DFT results

* Mo(C6H6)2* → Mo(C6H6)* + C6H6* on Mo(110) with 1.1 C6H6/nm² preadsorbed, slab area 1.75 × 10⁻¹⁴ cm² per cell: harmonic transition-state theory on RPBE//rev-vdW-DF2 (remark: the barrier may be too high, as the path starts above the reactants' lowest state; a lower path, on which other bonds change too, may exist; the path may rise further; only an estimate, as no saddle converged; may be too fast, as any rise to the separated fragments isn't counted; the reactant is unbound in this method, so this means little) log10 kf(200 °C) in s⁻¹ -4.7, log10 kf(300 °C) in s⁻¹ -1.8, log10 kf(400 °C) in s⁻¹ 0.2
* dissociation step *CHCHCHC → *CHCHC + *CH on the (10-11) facet of Ru: harmonic transition-state theory on RPBE//rev-vdW-DF2 log10 kf(200 °C) in s⁻¹ 5.2, log10 kf(300 °C) in s⁻¹ 6.5, log10 kf(400 °C) in s⁻¹ 7.5, 300 °C reverse rate constant per site at unit coverages, log10(k/s⁻¹) 1.5